{"compound": "ordered Hf0.5Zr0.5S2", "space_group": "P2/m, no. 10", "method": "SevenNet-l3i5+D3(BJ) (machine-learned potential)", "formation energy [eV per atom]": -1.66}
{"compound": "GeC3Si6", "space_group": "Cm, no. 8", "method": "GFN1-xTB (tight binding)", "density of states N(E) averaged over approximately E_F ± 0.4 eV [states/eV per atom]": 0.079}